According to r2SCAN+D4, CuS (space group R-3m) has a net spin moment of 0.0 μB per atom. At the DFT (r2SCAN) level, CoSbTe (space group P213, No. 198) shows a net spin moment of 0.0 μB per atom.